Calculated properties

When NPtTiZr2 (space group #123) is calculated with DFT (r2SCAN), the bare Drude plasma energy is 3.86 eV, the smallest principal Drude plasma energy ħω_p is 3.78 eV, the lowest volume plasmon energy E_p is 13.08 eV, the opaque-surface solar absorptance α_sol is 46 %, the visible transmittance T_vis at a film thickness of 10 nm is 27 % and the spectral extent of optical hyperbolicity is 0.00 eV.

We ran DFT (r2SCAN) on Al6RhRu5 (space group #65) and found that its plasma frequency is 6.41 eV, its rms electron group velocity at E_F is 5.49 ×10⁵ m/s, its product of electrical resistivity ρ and carrier mean free path λ is 7.51 ×10⁻¹⁶ Ω m², its lowest Drude plasma frequency is 6.00 eV, its ω_p,max is 6.67 eV and its resistivity–mean free path product along the best axis is 6.69 ×10⁻¹⁶ Ω m².

We ran r²SCAN+U on AmMnO6Sb (space group #163) and found that its ⟨q_Bader⟩(Mn) is 2.01 e, its ⟨q_Bader⟩(Am) is 2.27 e, its ⟨q_Bader⟩(Sb) is 3.05 e and its ⟨q_Bader⟩(O) is -1.22 e.

We ran DFT (r2SCAN) on LaScSi (space group #129) and found that its principal component of the electric field gradient at the lanthanum site is 2.54 ×10²¹ V/m², its asymmetry parameter of the electric field gradient at La is 0.00, its absolute value of eQV_zz/h at the lanthanum nucleus is 12.6 MHz, its La NQR frequency ν_NQR (highest line) is 2.71 MHz, its principal component of the electric field gradient at the scandium site is -0.67 ×10²¹ V/m² and its asymmetry parameter of the electric field gradient at Sc is 0.00.

We ran r²SCAN shifted to the HSE06 gap on AgBSe2 (space group #4) and found that its principal refractive index at 589 nm (5° from a) is 2.46, its index of refraction for b-polarized light (589 nm) is 3.33 and its index of refraction at 589 nm almost perpendicular to the ab-plane is 3.37.

When the 237Np Mössbauer spectrum of Cs3NaNp3S8 (space group #166) is calculated with r²SCAN+rVV10, the δ_IS (Np, rel. to NpAl2) is -3 mm/s.

We ran r²SCAN+rVV10 on CrS3Sn (space group #11) and found that its Fermi-level DOS including spin-orbit effects is 0.07 per eV per atom.

When MoSn3V12 (space group #47) is calculated with DFT (r2SCAN), the principal component of the electric field gradient at the molybdenum site is -3.30 ×10²¹ V/m², the asymmetry parameter of the electric field gradient at Mo is 0.62, the absolute value of eQV_zz/h at the molybdenum nucleus is 1.75 MHz and the Mo NQR frequency ν_NQR (highest line) is 0.494 MHz.

We ran DFT (r2SCAN) on HfKO3Rb (space group #15) and found that its density of states effective mass for electrons is 0.47 m_e, its conduction-band effective DOS at room temperature is 8.1e+18 cm⁻³, its gap to the next-higher conduction band is 1.77 eV, its hole eff. mass is 3.6 m_e, its valence-band density-of-states effective mass is 5.8 m_e and its effective density of states in the valence band at room temperature is 3.5e+20 cm⁻³.

We ran DFT (r2SCAN) on AlLaPdSi2 (space group #119) and found that its heat of formation is -0.79 eV atom⁻¹.

We ran DFT (r2SCAN) on CoPt (space group #63) (remark: metallic, and in good metals electrons carry most of the heat) and found that its B/G is 2.76, its compressional wave velocity is 4.68 km s⁻¹, its shear wave velocity is 2.31 km s⁻¹, its Debye sound velocity v_D is 2.59 km s⁻¹, its Debye temperature is 326 K and its glass limit of κ_lat is 0.92 W/(m K).

When AgCu2Ga2Sc (space group #164) is calculated with DFT (r2SCAN), the absolute value of eQV_zz/h at the gallium nucleus is 38.0 MHz and the Ga NQR frequency ν_NQR (highest line) is 19.0 MHz.

We ran r²SCAN+U on Ca2MnNpO6 (space group #148) and found that its per-atom electron population of the occupied O(2p) states is 4.9 and its oxygen 2p band centre (filled states only, valence band top at zero) is -3.58 eV.

We ran r²SCAN+rVV10 on RuS8Ta3 (space group #44) and found that its principal component of the electric field gradient at the ruthenium site is -2.68 ×10²¹ V/m², its asymmetry parameter of the electric field gradient at Ru is 0.56, its absolute value of eQV_zz/h at the ruthenium nucleus is 29.8 MHz and its Ru NQR frequency ν_NQR (highest line) is 8.48 MHz.

We ran r²SCAN shifted to the HSE06 gap on F7K3Th (space group #8) and found that its RI (long-wavelength limit) is 1.41, its ion-clamped dielectric constant is 1.99, its refractive index at 589 nm is 1.42, its long-wavelength refractive-index anisotropy is 0.006, its birefringence at 589 nm is 0.006 and its constringence is 91.

When Ba3InIrO9Ru (space group #186) is calculated with DFT (r2SCAN), the conduction-band effective mass parallel to the ab plane is 23 m_e and the m_e*[001] is 41 m_e.